DFT results

| Crystal | Space group | System | Functional | Remark | Substitutional energy [eV] |
|---|---|---|---|---|---|
| GaCuMg<sub>4</sub> | I422 | In substituting for Mg (In<sub>Mg</sub>), substitution level 1/16 | TM | doubtful: it includes the strain energy of another functional's geometry | -0.2 |
| GaCsS<sub>3</sub> | P2<sub>1</sub>/c | Ge substituting for Ga (Ge<sub>Ga</sub>), substitution level 1/8 | r2SCAN+rVV10 | - | 2.2 |
| Rh<sub>4</sub>Y<sub>2</sub>MgP<sub>3</sub> | C222 | Sb substituting for P (Sb<sub>P</sub>) (8-fold site), substitution level 1/9 | r²SCAN | - | 0.4 |
| strontium orthovanadate | R-3m | Ir substituting for Sr (Ir<sub>Sr</sub>) (10-fold site), substitution level 1/6 | HSE06 | - | 10.2 |
| Sn<sub>7</sub>Ir<sub>5</sub> | I4mm | Al substituting for Sn (Al<sub>Sn</sub>) (site 2 of 3), substitution level 1/21 | GGA-PBEsol | - | -0.4 |
| hexagonal CoMnGe | P6<sub>3</sub>/mmc | Pd substituting for Co (Pd<sub>Co</sub>), substitution level 1/12 | PET-OMat-S (machine-learned potential) | - | 0.1 |
| Ag2CdSiS4 | Pmn21 | V substituting for Cd, 1 in 4 | BEEF-vdW | doubtful: it includes the strain energy of another functional's geometry | 0.6 |
| YRhAl4Ge2 | R-3m | Ni substituting for Rh, 1 in 4 | GGA-PBEsol | doubtful | 0.7 |
| Ga<sub>2</sub>Zn<sub>3</sub>Se<sub>6</sub> | R3 | In substituting for Zn (In<sub>Zn</sub>), substitution level 1/9 | TM | doubtful: it includes the strain energy of another functional's geometry | 1.5 |
| IrLaSbO<sub>6</sub> | P312 | F substituting for O (F<sub>O</sub>), substitution level 1/18 | GGA-PBEsol | - | -0.7 |
| Pb<sub>2</sub>GaLiO<sub>6</sub> | P-31m | Sb substituting for Pb (Sb<sub>Pb</sub>), substitution level 1/6 | PET-MAD-S 1.6+D3(BJ) (machine-learned potential) | - | -3.4 |
| Hf<sub>4</sub>C<sub>2</sub>SbTe | P-6m2 | Si substituting for Sb (Si<sub>Sb</sub>), substitution level 1/4 | HSE06 | - | 0.5 |
| CuPt<sub>7</sub> | Fm-3m | Li substituting for Cu (Li<sub>Cu</sub>), substitution level 1/4 | r²SCAN | - | -1.4 |
| strontium aluminum niobate | Fm-3m | Mo substituting for Al (Mo<sub>Al</sub>), substitution level 1/4 | vdW-DF-cx | doubtful: it includes the strain energy of another functional's geometry | 4.3 |
| Al<sub>3</sub>Ru<sub>2</sub> | I4/mmm | Ge substituting for Ru (Ge<sub>Ru</sub>), substitution level 1/10 | r²SCAN | - | 2.8 |
| lead(IV) oxide | Pnma | Al substituting for Pb (Al<sub>Pb</sub>), substitution level 1/8 | HSE06 | doubtful: it includes the strain energy of another functional's geometry | -2.5 |
| Al<sub>2</sub>HgPo<sub>4</sub> | I-4 | Br substituting for Po (Br<sub>Po</sub>), substitution level 1/20 | r²SCAN | doubtful | -0.5 |
| Sc<sub>3</sub>AsS<sub>2</sub> | P-3m1 | Si substituting for As (Si<sub>As</sub>), substitution level 1/4 | SOGGA | - | 1.4 |
| barium magnesium fluoride | Cmc2<sub>1</sub> | Zn substituting for Mg (Zn<sub>Mg</sub>), substitution level 1/4 | HSE06 | - | 3.5 |
| triclinic CaSi<sub>2</sub>O<sub>5</sub> | - | Sb substituting for Si (Sb<sub>Si</sub>) (site 5 of 5), substitution level 1/8 | GGA-PBEsol | - | 6.9 |
| Au<sub>3</sub>Ni | C2/m | Zn substituting for Ni (Zn<sub>Ni</sub>), substitution level 1/8 | HSE06 | - | -1.1 |
| Co<sub>3</sub>V | Pm-3m | Au substituting for vanadium (Au<sub>V</sub>), substitution level 1/8 | r2SCAN+SOC | - | 3.2 |
| wolframite-type MgWO4 | P2/c | Sr substituting for W, 1 in 8 | r2SCAN+D3(BJ)-ATM | doubtful: it includes the strain energy of another functional's geometry | 8.8 |
| orthorhombic perovskite barium titanium oxide | - | Ce substituting for Ba (Ce<sub>Ba</sub>), substitution level 1/6 | GGA-PBEsol | - | -0.3 |